Calculated properties

We ran r²SCAN on rubidium aluminium molybdate [R-3, no. 148] and found that its electronic permittivity by r2SCAN is 2.95.
When Ga-doped (10^19.15 cm⁻³) GeSi with x_Si = 30% and a growth temperature of 700 °C is calculated with VASP (PBEsol with hybrid band edges) (remark: in holes, at the solubility limit), the log10 of the doping limit per cm³ is 20.19.
When triclinic bismuth orthotantalate is calculated with DD-r2SCANH with spin-orbit coupling, the excess of the least direct gap over the band gap by DD-r2SCANH is 0.02 eV.
When Zr2PbC MAX phase is calculated with r2SCAN+rVV10, the volume is 18.5 Å³/atom.
We ran r²SCAN on SrNiSi3 [I4mm, no. 107] and found that its theoretical band gap is 0.00 eV.
When Lu2Os2I [P-6m2] is calculated with r²SCAN, the theoretical band gap is 0.00 eV.
We ran VASP (PBE, k-mesh) on the neutral OV center in 3C-SiC under (+2, +2, −2)% strain and found that its zero-phonon line is 0.8835 eV, its Huang-Rhys factor S is 0.893 and its Stark dipole along z is -1.08 D.
When Sc3MoIr2Si3 [Amm2] is calculated with r²SCAN, the volume is 15.9 Å³/atom.
We ran r2SCAN+rVV10 on TlScO2 [Pmmn] and found that its net magnetic moment is 0.00 μB/atom.
When the (110) surface of alpha-Ta5Si3 [I4/mcm] is calculated with r2SCAN+rVV10, the surface energy is 3.10 J/m2.
We ran r2SCAN+D4 on the CuKrAt(102) surface [P4/nmm, no. 129] and found that its surface energy is 0.06 J/m2.
We ran our DFT code (r2SCAN) on Ge with 50% Si, doped with 10^19.8 cm⁻³ Ga, grown at 820 °C (remark: in holes, at the solubility limit) and found that its log10 of the doping limit per cm³ is 20.62.